According to mBEEF, Ti3RhCo2Ir6 (P2/m) (remark: doubtful: it includes the strain energy of another functional's geometry) has a mixing enthalpy with respect to P2/m Ti3RhCo8 and P2/m Ti3RhIr8 of 5.465 meV per atom.